Computed values

| formula | system | functional | remark | VRH bulk modulus [GPa] | Hill-averaged shear modulus [GPa] |
|---|---|---|---|---|---|
| polar orthorhombic (Pca21) ZrO2 with Ga on 3.12% of the cation sites and V on 3.12% of the cation sites | stress-free, one quasi-random Zr30GaVO64 cell | LDA | not checked against measurements | 207 | 99 |
| polar orthorhombic (Pca21) Hf0.5Zr0.5O2 with Mg on 3.12% of the cation sites and Ta on 6.25% of the cation sites | stress-free, one quasi-random Zr15Hf14Ta2MgO64 cell | r2SCAN | not checked against measurements | 205 | 109 |